Computed values

Calculations on a Σ7(0001) twist grain boundary in ruthenium with r2SCAN yield an EGB of 1.181 J m⁻², an excess volume ΔV/A of 0.120 angstrom and an area-specific resistance (ASR) of 0.615 fΩ m².